DFT results

At the RPBE on r²SCAN+rVV10 geometries level, one Fe atom on free-standing monolayer 1H-WSe2 with two neighbouring empty Se columns (remark: the same calculation in r2SCAN+rVV10 missed its lab check) shows an E_bind at the most favourable binding site, free-atom reference, positive when bound of 3.34 eV, a transition-state energy for penetration relative to the free atom of -2.36 eV, an energy at the most stable site relative to an adatom on the pristine sheet of -2.51 eV and an E_TS for penetration vs. adatom on the pristine sheet of -1.53 eV.